Calculated properties

Within HSE06 on r2SCAN+rVV10 geometries, a free-standing (001) film of 6 cation layers cut from polar orthorhombic (Pca21) ZrO2 (polar axis c, with 1 HF taken up on each face per 27 Å² cell, faces named by its polarization as cut) (remark: not checked against measurements; the film left that phase as it relaxed, and what it became depends on the search; rough, as the bare film leaves this phase) is found to have an energy change from the bare film (per HF taken up, negative if favorable) of -2.167 eV.